According to r²SCAN, Ba2Mn3Bi2O2 (I4/mmm) has an occupation n_6p per Bi atom of 4.4, a centre of gravity of the occupied Bi 6p states with respect to the Fermi energy of -3.05 eV, an occupation n_2p per O atom of 5.3 and a centre of gravity of the occupied O 2p states with respect to the Fermi energy of -4.20 eV. At the r²SCAN level, VCrMnSi (F-43m) shows an occupation n_3d per V atom of 3.9, a centre of gravity of the occupied V 3d states with respect to the Fermi energy of -2.50 eV, an occupation n_3d per Cr atom of 5.4, a centre of gravity of the occupied Cr 3d states with respect to the Fermi energy of -2.35 eV, an occupation n_3d per Mn atom of 6.0 and a centre of gravity of the occupied Mn 3d states with respect to the Fermi energy of -2.41 eV. According to r²SCAN+rVV10, K4U3ZrS8 (R-3m) has an occupation n_3p per S atom of 4.7 and a centre of gravity of the occupied S 3p states with respect to the Fermi energy of -4.22 eV. At the r²SCAN level, Pd8GeAs2 (C2/m) shows an occupation n_4s per As atom of 1.6, a centre of gravity of the occupied As 4s states with respect to the Fermi energy of -12.18 eV, an occupation n_4p per As atom of 3.4 and a centre of gravity of the occupied As 4p states with respect to the Fermi energy of -5.04 eV. According to r²SCAN, Ca3Zn2In2 (Cmmm) has an occupation n_3d per Zn atom of 10, a centre of gravity of the occupied Zn 3d states with respect to the Fermi energy of -7.44 eV, an occupation n_5s per In atom of 1.6, a centre of gravity of the occupied In 5s states with respect to the Fermi energy of -5.22 eV, an occupation n_5p per In atom of 2.9 and a centre of gravity of the occupied In 5p states with respect to the Fermi energy of -1.54 eV. According to r²SCAN+rVV10, C10H15N9Zn (P-1) has an occupation n_1s per H atom of 0.7 and a centroid of the occupied H 1s PDOS (E_VBM = 0) of -5.67 eV. According to r²SCAN, Sc2Mg2CuAgAu2 (P-4m2) has an occupation n_3d per Sc atom of 2.1, a centre of gravity of the occupied Sc 3d states with respect to the Fermi energy of -2.08 eV, an occupation n_3d per Cu atom of 9.8, a centre of gravity of the occupied Cu 3d states with respect to the Fermi energy of -3.01 eV, an occupation n_4d per Ag atom of 9.8 and a centre of gravity of the occupied Ag 4d states with respect to the Fermi energy of -5.41 eV. At the r²SCAN level, Sr-hardystonite (strontium zinc silicate) shows an occupation n_3d per Zn atom of 9.9, a centroid of the occupied Zn 3d PDOS (E_VBM = 0) of -3.68 eV, an occupation n_3p per Si atom of 0.9, a centroid of the occupied Si 3p PDOS (E_VBM = 0) of -3.94 eV, an occupation n_2p per O atom of 5.3 and a centroid of the occupied O 2p PDOS (E_VBM = 0) of -2.41 eV. At the r²SCAN level, AgPdIrO4 (Imma) shows an occupation n_2p per O atom of 4.9 and a centre of gravity of the occupied O 2p states with respect to the Fermi energy of -4.56 eV. According to r²SCAN+U+rVV10, CuRhF5 (C2/c) has an occupation n_3d per Cu atom of 9.1, a centroid of the occupied Cu 3d PDOS (E_VBM = 0) of -4.40 eV, an occupation n_4d per Rh atom of 7.1, a centroid of the occupied Rh 4d PDOS (E_VBM = 0) of -2.04 eV, an occupation n_2p per F atom of 5.6 and a centroid of the occupied F 2p PDOS (E_VBM = 0) of -4.64 eV. According to r²SCAN, Sc5Ni2Al4 (Pbam) has an occupation n_3d per Sc atom of 1.9, a centre of gravity of the occupied Sc 3d states with respect to the Fermi energy of -1.86 eV, an occupation n_3d per Ni atom of 8.9, a centre of gravity of the occupied Ni 3d states with respect to the Fermi energy of -2.25 eV, an occupation n_3p per Al atom of 2.5 and a centre of gravity of the occupied Al 3p states with respect to the Fermi energy of -2.44 eV. According to r²SCAN, AuCu3-type ThSn3 has an occupation n_5p per Sn atom of 2.4 and a centre of gravity of the occupied Sn 5p states with respect to the Fermi energy of -3.01 eV. At the r²SCAN level, Mg6AuAl2 (P-62m) shows an occupation n_5d per Au atom of 9.8, a centre of gravity of the occupied Au 5d states with respect to the Fermi energy of -5.39 eV, an occupation n_3p per Al atom of 3.4 and a centre of gravity of the occupied Al 3p states with respect to the Fermi energy of -2.60 eV. At the r²SCAN+rVV10 level, C10H13NaO9 (P-1) shows an occupation n_1s per H atom of 0.6, a centroid of the occupied H 1s PDOS (E_VBM = 0) of -5.97 eV, an occupation n_2p per C atom of 2.6, a centroid of the occupied C 2p PDOS (E_VBM = 0) of -4.63 eV, an occupation n_2p per O atom of 4.8 and a centroid of the occupied O 2p PDOS (E_VBM = 0) of -3.24 eV. According to r²SCAN+rVV10, SmOBr (P4/nmm) has an occupation n_5d per Sm atom of 1.3, a centroid of the occupied Sm 5d PDOS (E_VBM = 0) of -2.31 eV, an occupation n_2p per O atom of 4.8, a centroid of the occupied O 2p PDOS (E_VBM = 0) of -1.75 eV, an occupation n_4p per Br atom of 5.4 and a centroid of the occupied Br 4p PDOS (E_VBM = 0) of -1.50 eV. According to r²SCAN, CaCo4Sn4Ge2 (I-42m) has an occupation n_3d per Co atom of 8.1, a centre of gravity of the occupied Co 3d states with respect to the Fermi energy of -1.89 eV, an occupation n_5s per Sn atom of 1.5, a centre of gravity of the occupied Sn 5s states with respect to the Fermi energy of -7.82 eV, an occupation n_5p per Sn atom of 2.7 and a centre of gravity of the occupied Sn 5p states with respect to the Fermi energy of -3.80 eV. According to r²SCAN, Rb2In2(Te4O10)(TeO3)2 (P-1) has an occupation n_4p per Rb atom of 6.0, a centroid of the occupied Rb 4p PDOS (E_VBM = 0) of -8.56 eV, an occupation n_5s per In atom of 0.5, a centroid of the occupied In 5s PDOS (E_VBM = 0) of -5.24 eV, an occupation n_5p per In atom of 0.7 and a centroid of the occupied In 5p PDOS (E_VBM = 0) of -3.73 eV. According to r²SCAN+U, FeInF6 (P-31c) has an occupation n_2p per F atom of 5.7 and a centroid of the occupied F 2p PDOS (E_VBM = 0) of -1.84 eV. According to r²SCAN, NiAuBi (F-43m) has an occupation n_6p per Bi atom of 3.4 and a centre of gravity of the occupied Bi 6p states with respect to the Fermi energy of -3.71 eV. At the r²SCAN level, Na3AmF8 (I4/mmm) shows an occupation n_6d per Am atom of 1.2, a centroid of the occupied Am 6d PDOS (E_VBM = 0) of -3.44 eV, an occupation n_5f per Am atom of 5.5, a centroid of the occupied Am 5f PDOS (E_VBM = 0) of -1.86 eV, an occupation n_2p per F atom of 5.5 and a centroid of the occupied F 2p PDOS (E_VBM = 0) of -2.20 eV. According to r²SCAN+rVV10, PdPtAuTe4 (Imma) has an occupation n_4d per Pd atom of 9.1, a centre of gravity of the occupied Pd 4d states with respect to the Fermi energy of -3.87 eV, an occupation n_5d per Pt atom of 8.8, a centre of gravity of the occupied Pt 5d states with respect to the Fermi energy of -4.24 eV, an occupation n_5d per Au atom of 9.7 and a centre of gravity of the occupied Au 5d states with respect to the Fermi energy of -4.56 eV. According to r²SCAN, ScZrPt2 (Cmcm) has an occupation n_3d per Sc atom of 1.8, a centre of gravity of the occupied Sc 3d states with respect to the Fermi energy of -3.12 eV, an occupation n_4d per Zr atom of 2.9, a centre of gravity of the occupied Zr 4d states with respect to the Fermi energy of -2.95 eV, an occupation n_5d per Pt atom of 8.9 and a centre of gravity of the occupied Pt 5d states with respect to the Fermi energy of -4.11 eV. According to r²SCAN, SrPd4Ge12 (Im-3) has an occupation n_4d per Pd atom of 9.2, a centre of gravity of the occupied Pd 4d states with respect to the Fermi energy of -3.78 eV, an occupation n_4s per Ge atom of 1.5, a centre of gravity of the occupied Ge 4s states with respect to the Fermi energy of -8.10 eV, an occupation n_4p per Ge atom of 2.6 and a centre of gravity of the occupied Ge 4p states with respect to the Fermi energy of -3.02 eV. At the r²SCAN level, CaLa5Al3 (P6_3/mcm) shows an occupation n_5d per La atom of 2.3, a centre of gravity of the occupied La 5d states with respect to the Fermi energy of -1.35 eV, an occupation n_4f per La atom of 0.1, a centre of gravity of the occupied La 4f states with respect to the Fermi energy of -0.84 eV, an occupation n_3p per Al atom of 2.3 and a centre of gravity of the occupied Al 3p states with respect to the Fermi energy of -1.22 eV. At the r²SCAN level, K2TlYO4 (P2/m) shows an occupation n_4d per Y atom of 1.2, a centroid of the occupied Y 4d PDOS (E_VBM = 0) of -1.86 eV, an occupation n_2p per O atom of 5.0 and a centroid of the occupied O 2p PDOS (E_VBM = 0) of -1.20 eV. According to r²SCAN+rVV10, C7H13NO2 (P-1) has an occupation n_2p per C atom of 2.8, a centroid of the occupied C 2p PDOS (E_VBM = 0) of -4.41 eV, an occupation n_1s per H atom of 0.7, a centroid of the occupied H 1s PDOS (E_VBM = 0) of -4.97 eV, an occupation n_2p per O atom of 4.7 and a centroid of the occupied O 2p PDOS (E_VBM = 0) of -2.38 eV. According to r²SCAN+rVV10, Cs5In(P2Se6)2 (P42/m) has an occupation n_4p per Se atom of 4.6 and a centroid of the occupied Se 4p PDOS (E_VBM = 0) of -2.02 eV. According to r²SCAN+U+rVV10, VF3·2H2O (P2_1/c) has an occupation n_3d per V atom of 3.0, a centroid of the occupied V 3d PDOS (E_VBM = 0) of -2.32 eV, an occupation n_2p per O atom of 5.0, a centroid of the occupied O 2p PDOS (E_VBM = 0) of -5.37 eV, an occupation n_1s per H atom of 0.3 and a centroid of the occupied H 1s PDOS (E_VBM = 0) of -8.34 eV. At the r²SCAN level, BaAl3Ge (I4mm) shows an occupation n_5p per Ba atom of 5.9, a centre of gravity of the occupied Ba 5p states with respect to the Fermi energy of -13.99 eV, an occupation n_3p per Al atom of 2.2, a centre of gravity of the occupied Al 3p states with respect to the Fermi energy of -3.60 eV, an occupation n_4s per Ge atom of 1.4 and a centre of gravity of the occupied Ge 4s states with respect to the Fermi energy of -9.05 eV. According to r²SCAN, CuAlCr4S8 (F-43m) has an occupation n_3d per Cu atom of 9.7, a centroid of the occupied Cu 3d PDOS (E_VBM = 0) of -1.51 eV, an occupation n_3p per Al atom of 1.6, an occupation n_3d per Cr atom of 4.7, a centroid of the occupied Cr 3d PDOS (E_VBM = 0) of -2.25 eV and an occupation n_3p per S atom of 4.7. At the r²SCAN+U+rVV10 level, Tl2MnI2Br4 (C2/m) shows an occupation n_6s per Tl atom of 2.0, a centre of gravity of the occupied Tl 6s states with respect to the Fermi energy of -4.09 eV, an occupation n_6p per Tl atom of 0.8, an occupation n_3d per Mn atom of 5.2, a centre of gravity of the occupied Mn 3d states with respect to the Fermi energy of -4.22 eV and an occupation n_5p per I atom of 5.2. At the r²SCAN+rVV10 level, C20H30Cl2O2P2Pt (P-1) shows an occupation n_3p per P atom of 2.3, a centroid of the occupied P 3p PDOS (E_VBM = 0) of -4.46 eV, an occupation n_2p per O atom of 4.9, a centroid of the occupied O 2p PDOS (E_VBM = 0) of -4.77 eV, an occupation n_3p per Cl atom of 5.4 and a centroid of the occupied Cl 3p PDOS (E_VBM = 0) of -2.48 eV.